First-principles data

Task: estimate the r2SCAN+rVV10 result for a film of tetragonal LaCuOSe(102) on cubic BaO(100).
Answer: work of separation per unit area 0.92 J m-2, shortest nearest-neighbor distance across the interface 2.02 Å and interfacial dipole 1.93 eV

Q: What does HSE06 + SOC give for the GaP/Al0.875Ga0.125As0.8125P0.1875 heterojunction on a (001) GaP substrate?
A: The conduction band step from the first layer to the second layer is -0.478 eV, the valence band step from the second layer to the first layer is -0.073 eV, the calculated bandgap of the first layer is 2.218 eV and the calculated bandgap of the second layer is 1.667 eV.

Task: estimate the r2SCAN+rVV10 with HSE06 band edges result for orthorhombic Bi2GeO5(110) contacted by hexagonal Ru(10-10) (remark: this method failed a lab check: a barrier's change between two metals on one substrate).
Answer: ΦBp 2.62 eV

Task: estimate the r2SCAN result for SiO2(amorphous)/HfO2(largely crystalline) with a layer of AlO_x containing 3.6×10¹⁴ cations/cm² (remark: a learned potential made the glass; this method failed its lab check).
Answer: threshold voltage shift 0.254 V, thickness increment Δt 1.008 Å and relative energy per cation (crystalline oxide = 0) 0.476 eV

Task: estimate the r2SCAN+rVV10 result for the RuO2(110)/ML MoS2 junction.
Answer: ideal work of separation (unrelaxed) 0.440 J m-2, interlayer distance 2.345 Å, WF of the contact 5.511 eV and vacuum-level shift ΔE_vac upon sheet adsorption -0.124 eV

Q: What does r2SCAN with HSE06's opening give for the amorphous SiO2/largely crystalline HfO2 stack with an Ge–Gd oxide layer, 75% Ge and 25% Gd (remark: a learned potential made the glass; 4f levels left out)?
A: The calculated bandgap (slab calculation) is 4.783 eV.

Q: What does r2SCAN+rVV10 give for a film of rhombohedral KLaTe2(11-20) on cubic BaO(100)?
A: The work of separation per unit area is 0.68 J m-2, the shortest nearest-neighbor distance across the interface is 2.15 Å and the interfacial dipole is 2.08 eV.

Q: What does r2SCAN+rVV10 with HSE06 band edges give for P-3m1 CaZn2P2(0001) on Pnma SrCaSn(100)?
A: The valence band step from the substrate to the film is -0.24 eV and the conduction band step from the substrate to the film is 0.63 eV.

Q: What does r2SCAN+rVV10 with HSE06 band edges give for a film of cubic ZnS(100) on tetragonal SrO2(001)?
A: The valence band step from the substrate to the film is 0.96 eV and the conduction band step from the substrate to the film is -0.34 eV.

Q: What does r2SCAN+rVV10 give for a film of monoclinic ZrO2(110) on cubic TiN(100) (remark: an idealized interface; this method failed its lab check)?
A: The inverse interface capacitance 1/Ci (ions relaxed) is 0.0 m²/F and the interface contribution to EOT (relaxed ions) is 0.0 Å.

Q: What does r2SCAN+rVV10 with HSE06 band edges give for Pm-3m AuZn(100) on Fm-3m YN(100) (remark: this method failed a lab check: a barrier's change between two metals on one substrate)?
A: The ΦBn is -0.30 eV and the ΦBp is 1.36 eV.

Q: What does r2SCAN+rVV10 give for a film of cubic ZrOS(110) on orthorhombic LaGaO3(100)?
A: The work of separation per unit area is 1.85 J m-2, the shortest nearest-neighbor distance across the interface is 2.08 Å and the interfacial dipole is 1.58 eV.